First-principles data

Compound; Space group; Functional; V/N [Å³ per atom]
AgAuC4K2; Pmmm; SevenNet-0 (machine-learned potential); 26.1
PdS3Si; C2/m; rev-vdW-DF2; 20.6
Ir5ScTi4; P4/mmm; PBEsol; 14.9
LaTiPt2Zn; I-4m2; PBEsol; 19.3